Computed values

Co3Pt in P4/mmm / PBEsol / magnetic moment per atom: 1.34 μB per atom
Mn2Co2SiGe in P-6m2, superlattice with 1/1 periodicity / LDA / magnetic moment per atom: 0.80 μB per atom